We ran r2SCAN+rVV10 on AuSb4 (space group Ccce) (remark: doubtful: it includes the strain energy of another functional's geometry) and found that its enthalpy of formation is 0.17 eV atom⁻¹.
We ran PET-OMAD-S (machine-learned potential) on Ti4AlGaC2 (space group P-3m1) (2 + 2 superlattice) and found that its enthalpy of formation is -0.80 eV atom⁻¹.
When ε-HfH2 (space group I4/mmm) is calculated with PBEsol, the enthalpy of formation is -0.59 eV atom⁻¹. In the lab, it shows a formation enthalpy of -132.7 kJ/mol.
When ZrTiSiGe (space group Pm) is calculated with revTPSS (remark: doubtful: it includes the strain energy of another functional's geometry), the enthalpy of formation is -0.91 eV atom⁻¹.
When Ni2AgCuSn4 (space group P2/m) is calculated with PET-OMat-S (machine-learned potential), the enthalpy of formation is -0.11 eV atom⁻¹.
When CdHgZnSe3 (space group P3m1) is calculated with PET-OMat-S (machine-learned potential), the enthalpy of formation is -0.48 eV atom⁻¹.
When a 2D slab of HfSTe is calculated with LDA (remark: doubtful: it includes the strain energy of another functional's geometry), the enthalpy of formation is -1.04 eV atom⁻¹.
When Ag2InGaSe4 (space group I-4) (1 + 1 superlattice) is calculated with PBE (remark: doubtful: it includes the strain energy of another functional's geometry), the enthalpy of formation is -0.44 eV atom⁻¹.
We ran MACE-MPA-0 (machine-learned potential) on GaZnSb (space group F-43m) and found that its enthalpy of formation is 0.15 eV atom⁻¹.
We ran PET-OMAD-S (machine-learned potential) on Ta6BSi2 (space group P-62m) and found that its enthalpy of formation is -0.56 eV atom⁻¹.
When LiTi2O3 (space group P-3m1) is calculated with revPBE (remark: doubtful: it includes the strain energy of another functional's geometry), the enthalpy of formation is -2.37 eV atom⁻¹.
We ran PBEsol on HfTiV2C2N2 (space group P4/mmm) (2 + 2 superlattice) and found that its enthalpy of formation is -1.05 eV atom⁻¹.
When TaNb5N6 (space group P-62m) is calculated with SevenNet-0 (machine-learned potential), the enthalpy of formation is -1.02 eV atom⁻¹.
We ran r2SCAN+D3(BJ) on Al4SbAsBi2 (space group P-4m2) (2 + 2 superlattice) (remark: doubtful: it includes the strain energy of another functional's geometry) and found that its enthalpy of formation is -0.16 eV atom⁻¹.
When a 2D slab of PtClBr is calculated with PW91 (remark: doubtful: it includes the strain energy of another functional's geometry), the enthalpy of formation is 0.00 eV atom⁻¹.
When In2GaAlO6 (space group R3) is calculated with SevenNet-0 (machine-learned potential), the enthalpy of formation is -1.97 eV atom⁻¹.
When HfTiPdZn (space group P4mm) (1 + 1 superlattice) is calculated with PBEsol, the enthalpy of formation is -0.39 eV atom⁻¹.
When ScAg2Mg (space group Fm-3m) is calculated with PET-OMAD-S (machine-learned potential), the enthalpy of formation is -0.29 eV atom⁻¹.
We ran rev-vdW-DF2 on TiMoSe4 (space group P-6m2) and found that its enthalpy of formation is -0.84 eV atom⁻¹.
We ran PBEsol on NiPd (space group P-6m2) (m/n superlattice, m = 1, n = 1) and found that its enthalpy of formation is 0.10 eV atom⁻¹.
We ran PET-OMAD-S (machine-learned potential) on Hf2Zr2CN3 (space group C2/m) (m/n superlattice, m = 2, n = 2) and found that its enthalpy of formation is -1.76 eV atom⁻¹.
When In2GaAs2Sb (space group P3m1) is calculated with PBEsol, the enthalpy of formation is -0.17 eV atom⁻¹.
We ran PET-MAD-S 1.6 (machine-learned potential) on HfWN2 (space group P-6m2) and found that its enthalpy of formation is -0.98 eV atom⁻¹.
When FePdNi2 (space group P4/mmm) is calculated with MACE-MPA-0 (machine-learned potential), the enthalpy of formation is -0.05 eV atom⁻¹.
We ran PBE on a 2D slab of HfSeTe (remark: doubtful: it includes the strain energy of another functional's geometry) and found that its enthalpy of formation is -1.08 eV atom⁻¹.
We ran PBE on ScVAlAs (space group Pmn2_1) (remark: doubtful: it includes the strain energy of another functional's geometry) and found that its enthalpy of formation is -0.45 eV atom⁻¹.
We ran revPBE on LuScPBi (space group P2/m) (m/n superlattice, m = 1, n = 1) (remark: doubtful: it includes the strain energy of another functional's geometry) and found that its enthalpy of formation is -1.03 eV atom⁻¹.
We ran PET-OMat-S (machine-learned potential) on MgVAsP (space group P-6m2) (m/n superlattice, m = 2, n = 2) and found that its enthalpy of formation is -0.42 eV atom⁻¹.
We ran WC on TiPtSiGe (space group Pm) (1 + 1 superlattice) (remark: doubtful: it includes the strain energy of another functional's geometry) and found that its enthalpy of formation is -0.58 eV atom⁻¹.
When TiVMo2N4 (space group P-6m2) (m/n superlattice, m = 1, n = 1) is calculated with PW91 (remark: doubtful: it includes the strain energy of another functional's geometry), the enthalpy of formation is -0.90 eV atom⁻¹.
When KLiTe (space group P4/nmm) is calculated with MACE-MPA-0+D3(BJ) (machine-learned potential), the enthalpy of formation is -1.12 eV atom⁻¹.
When CsCaYTe3 (space group Cmcm) is calculated with PBEsol (remark: doubtful: it includes the strain energy of another functional's geometry), the enthalpy of formation is -1.30 eV atom⁻¹.